2H-MoSe2, Bi replacing Se by HSE06 => nearest-neighbour Bi–Mo distance, charge state 0 2.81 Å, magnitude of the Bi displacement from its lattice site for defect charge 0 0.39 Å, nearest-neighbour Bi–Mo distance, charge state -1 2.79 Å, magnitude of the Bi displacement from its lattice site for defect charge -1 0.32 Å